Computed values

DFT (r2SCAN) predicts that AgInGeSe4 in I-4 has a ρ of 5.43 g/cm^3, an energy above the convex hull of competing phases of -10 meV/atom and a cohesive energy of 3.20 eV per atom.
DFT (r2SCAN) gives cubic ZnSe a Fröhlich α_e of 0.38, a binding energy of the large electron polaron of 11.6 meV, a Fröhlich coupling constant for holes of 0.85, a Fröhlich polaron binding energy for holes of 26.4 meV, a mean longitudinal optical phonon energy ħω_LO of 31 meV and an optical dielectric constant entering the Fröhlich polaron model of 6.41.
DFT (r2SCAN) gives BaMoN2 in P4/nmm an average volume per atom of 16.5 Å³/atom.
DFT (r2SCAN) predicts that K2Mo4O13 in P6 (remark: without LO-TO splitting) has a highest Γ-point phonon frequency of 960 1/cm.
DFT (r2SCAN) predicts that V3P in Pm-3n has a ρ of 6.27 g/cm^3, an energy above the convex hull of competing phases of 17 meV/atom, a cohesive energy of 5.07 eV per atom and a DOS(E_F) of 0.41 per eV per atom.
DD-RSH-CAM with spin-orbit coupling predicts that SbTeI in P3m1 has a computed band gap of 0.80 eV. In the lab, SbTeI (phase not stated) shows an optical gap of 1.28 eV (in the basal plane, light polarised E perpendicular to c).
r2SCAN+rVV10 predicts that Sc4NCl6 in Pbam has an average volume per atom of 21.7 Å³/atom.
DFT (r2SCAN) predicts that LuY4In3 in P-31m has a ρ of 6.30 g/cm^3, a cohesive energy of 4.03 eV per atom and a DOS(E_F) of 0.892 per eV per atom.